Simulation summary

kesterite CdCu2GeSe4 (on the lattice of MgCu2GeSe4) was studied in N12-SX, where its strong-absorption onset (α = 10 μm⁻¹) equals 1.870 eV, its reflectivity R(λ = 589 nm) equals 35.94 %, its n(589 nm) equals 3.714, its extinction coefficient at 589 nm equals 0.984, its n(193 nm) equals 2.673 and its extinction coefficient at 193 nm equals 1.648.

K2MgCl2I2 (#139) (at 0.5 GPa) was studied in hybrid DFT (HSE06), where its strong-absorption onset (α = 10 μm⁻¹) equals 6.026 eV, its reflectivity R(λ = 589 nm) equals 7.916 %, its n(589 nm) equals 1.783, its extinction coefficient at 589 nm equals 0.000, its n(193 nm) equals 2.367 and its extinction coefficient at 193 nm equals 0.223.